1. Ba$_{3}$Ge$_{2}$Si$_{2}$Te (space group Cm, No. 8): r2SCAN+rVV10 shear modulus 11 GPa, Young's modulus 30 GPa
2. Ba$_{4}$P$_{2}$S (space group I$\bar{4}$2d, No. 122), (100) surface plane: r2SCAN+rVV10 (remark: may be polar) surface energy 0.83 J/m2
3. LiVMoO6 (space group P-1): r2SCAN formation energy -2.33 eV/atom
4. Cs4KTiWO3F9 (space group Pm): r2SCAN formation energy -3.08 eV/atom